harmonic transition-state theory on RPBE//rev-vdW-DF2 predicts that the reaction cyclo[C(CH2CH3)(O)CCCHCH]* + O* → cyclo[C(CH2CH3)(O)CCCCH]* + OH* on Ru(10-15) has a log10 of the forward rate constant in s⁻¹ (200 °C, per site at unit coverages) of -4.5, a log10 of the forward rate constant in s⁻¹ (300 °C, per site at unit coverages) of -1.4, a log10 of the forward rate constant in s⁻¹ (400 °C, per site at unit coverages) of 0.9 and a log10 of the backward rate constant in s⁻¹ (300 °C, per site at unit coverages) of 1.6.
r2SCAN+rVV10 predicts that TiO<sub>2</sub>(101) (anatase, initially bare) after HBr adsorption to a surface coverage of 2.6 per square nanometer (surface unit cell of 1.16 nm²) has a number of broken back bonds in the cell of 0.0.
HSE06-D3(BJ)//r2SCAN+rVV10 gives the ligand transfer O* + SO2Cl2 → O-SO2Cl* + Cl*, which hands Cl to a top Al atom (originally bonded to 3 O) on α-Al<sub>2</sub>O<sub>3</sub> (0001), clean surface (surface unit cell of 1.37 nm²) (remark: not checked against measurements) an adsorption energy before reaction (negative if bound) of -1.29 eV and a reaction energy (from the separated reactants to the product) of -2.78 eV.
rev-vdW-DF2//r2SCAN+rVV10 gives the reaction N(surface) + 3 HF(g) → 3 F(surface) + NH3(g) on rearranged form of amorphous Si3N4 with F and NH, after replacing 0.9 N per nm² by 3 F each (1.16 nm² cell) (remark: not checked against measurements; its edge-sharing tetrahedra may be unusually reactive; one patch of a glass that a learned potential made) a mean reaction energy (from zero up to this coverage) of -4.29 eV.
transition-state theory on optB88-vdW//r2SCAN+rVV10 gives the reaction HfCl4 → HfCl3* + Cl* at a full inhibitor layer of bis(dimethylamino)dimethylsilane (bound by SiMe2(NMe2)2 → SiC4H12N* + C2H6N*; 1.3 per nm²), less one molecule per cell, on clean (110) facet of W (1.48 nm² slab cell, gas phase at 10 Pa) (remark: not checked against measurements; the product can fall back, so it assumes a further step that takes 1 s; with estimated vibrations) a log10 of the net rate per site in s⁻¹, ignoring competing reactions (150 °C) of -1.6, a log10 of the net rate per site in s⁻¹, ignoring competing reactions (250 °C) of -1.2 and a log10 of the net rate per site in s⁻¹, ignoring competing reactions (350 °C) of -0.9.
r2SCAN+rVV10 gives the reaction Si-N + HF → Si-F + H-N of one molecule with one Si-N bond in glassy Hf<sub>2</sub>Si<sub>2</sub>O<sub>5</sub>N<sub>2</sub> (single representative site, d(Si–N) = 1.7 Å, attacked Si coordination: 2 O + 2 N, leaving N coordination: 3 Si, ∠Si–N–Si = 122° and 123° to the breaking bond) (remark: barely checked against measurements; a learned potential made the glass; other bonds change too; probably about 0.2 eV too low, to judge by coupled cluster on molecules; the search is unsure in glasses with a metal; includes the molecule's move from another atom, where it may react more easily; the attacked bond doesn't fully break; a higher saddle may lie on the way) an activation barrier (from the molecule's lowest state beside the bond) of 1.78 eV.
r2SCAN+rVV10 gives tetragonal (P42/nmc) Hf0.5Zr0.5O2 with Be on 3.12% of the cation sites and compensating vacancies on 1.56% of the O sites (stress-free, one quasi-random Zr16Hf15BeO63 cell) (remark: the tetragonal cell is distorted, and is tetragonal only on average) a density of 8.032 g/cm³.
r2SCAN ΔSCF predicts that an O atom (neighbours Ga at 1.88 Å (which has 4 O), Ga at 1.94 Å (4 O), In at 2.16 Å (5 O), Zn at 2.29 Å (4 O); 2.33 Å from the defect) at an O vacancy (charge +2; the missing O was bonded to 2 Ga and 1 Zn; nearest metals Zn at 2.2 Å, Ga at 2.3 Å, Ga at 2.3 Å, Ga at 3.0 Å and Ga at 3.2 Å) in amorphous 1:2:1 indium-gallium-zinc oxide (remark: not checked against measurements; a learned potential made the glass; without the cell's charged background, about 0.2 eV higher per unit of positive charge) has a core-level O 1s binding-energy shift (relative to its element's mean in the defect-free film) of 0.95 eV.
r2SCAN-D4//ωB97X-D3(BJ) gives gaseous TiCl2(NH3) (name: amminedichlorotitanium) (remark: not checked against measurements; a ground state's spin is unsure) an adiabatic electron affinity of 0.50 eV and an anion vertical detachment energy of 0.52 eV.
PBE0-D3(BJ)//ωB97X-D3(BJ) gives the gas-phase dissociation Hf(OEt)2 → Hf(OEt) + OEt (remark: not checked against measurements; a structure keeps a stray imaginary mode) a bond dissociation energy at 0 K of 4.96 eV.
hybrid DFT (HSE06) predicts that tetragonal HfO<sub>2</sub> in P42/nmc with Al at 6.25% and Si at 3.12% of the cation sites and O vacancies at 1.56% of the O sites for charge neutrality (zero pressure, one Hf<sub>29</sub>Al<sub>2</sub>SiO<sub>63</sub> SQS) (remark: the same calculation in r2SCAN+rVV10 missed its lab check; the tetragonal cell is distorted, and is tetragonal only on average) has a mean static permittivity (at fixed strain) of 28.8, a lowest principal static permittivity (at fixed strain) of 18.6, a middle principal static permittivity (at fixed strain) of 31.5 and a highest principal static permittivity (at fixed strain) of 36.3.
r2SCAN+rVV10 predicts that a C atom (bonded to H, 2 C and Ru; one of 2 alike) of intact adsorbed RuCp2 on uncovered (110) face of molybdenum (coverage = 0.89/nm2) (remark: partly dissociated, with a bond stretched by over 18%) has a bond length C-H of 1.08 Å, a shortest bond length C-C of 1.41 Å, a longest bond length C-C of 1.46 Å, a bond length C-Ru of 2.22 Å and a height above the adsorbate-free surface's top heavy atom of 3.4 Å.
ωB97X-D3(BJ) predicts that gaseous ZnF2⁻ (doublet, anion of: zinc difluoride) has a Hirshfeld charge on the Zn atom of 0.01 e, a Hirshfeld charge on each F atom of -0.50 e, a Hirshfeld spin population on the Zn atom of 0.86 and a Hirshfeld spin population on each F atom of 0.07.
HSE06 on r2SCAN geometries predicts that an O atom (neighbours Zn at 1.96 Å (which has 4 O), Zn at 1.99 Å (5 O), Zn at 2.00 Å (4 O), In at 2.34 Å (6 O); 3.44 Å from the defect) at an O vacancy (charge +1; the missing O was bonded to 2 In and 2 Zn; nearest metals Zn at 1.8 Å, Zn at 2.3 Å, In at 2.4 Å, In at 2.6 Å and Zn at 2.8 Å) in amorphous In-Zn-O with In:Zn = 1:3 (remark: a learned potential made the glass; it may ionize in a larger cell; this form is never the stable one in HSE06) has a net s spin on the atom (in its PAW sphere) of 0.006 electrons and a net p spin on the atom (in its PAW sphere) of 0.040 electrons.
harmonic transition-state theory on RPBE//rev-vdW-DF2 gives the reaction Al(hfac)Cl* → Al(hfac)* + Cl* on Al-terminated θ-CuAl2(001) (hfac: hexafluoroacetylacetonate) a log10 of the forward rate constant in s⁻¹ (200 °C) of 5.1, a log10 of the forward rate constant in s⁻¹ (300 °C) of 6.7, a log10 of the forward rate constant in s⁻¹ (400 °C) of 7.8 and a log10 of the backward rate constant in s⁻¹ (300 °C, per site at unit coverages) of 13.1.
LC-ωPBE-D3(BJ)/SMD//B3LYP-D4 with no outer waters gives the complex formation equilibrium NH<sub>2</sub>OH + [Zn(H<sub>2</sub>O)<sub>6</sub>]²⁺ ⇌ [Zn(NH<sub>2</sub>OH)(H<sub>2</sub>O)<sub>5</sub>]²⁺ + H<sub>2</sub>O in aqueous medium (ligand, in any protonation state: hydroxylamine) (remark: the same calculation in ωB97M-V/SMD missed its lab check; the method's mean absolute error on like measurements is 8.8 log units; a structure keeps a stray imaginary mode) a log10 of the binding constant at 25 °C of 1.9.